With r2SCAN meta-GGA, we obtain for Hf3ZrPt12 in #123 a mean Bader charge on hafnium atoms of 2.01 e, a mean Bader charge on zirconium atoms of 1.97 e and a mean Bader charge on platinum atoms of -0.67 e.
With r2SCAN meta-GGA, we obtain for URh6Pb in #123 a λ_dip (reflectance) of 490 nm and a reflectance at the dip of 58 %.